{"formula": "Mg2CdO3", "sg": "Immm, orthorhombic", "xc": "r2SCAN+rVV10", "E_f [eV per atom]": -2.37}
{"formula": "ZrTi2Ga4", "sg": "I4/mmm, tetragonal", "xc": "r2SCAN", "magnetic moment [μB per atom]": 0.00}
{"formula": "PbTi3O7", "sg": "P21/m, monoclinic", "xc": "r2SCAN", "volume [Å³/atom]": 12.2}
{"formula": "Rb3AgSi4", "sg": "Pmmn", "xc": "r2SCAN", "magnetic moment [μB per atom]": 0.00}